Task: estimate the BEEF-vdW result for ScZnInO4 (#74).
Answer: theoretical smallest direct gap 2.412 eV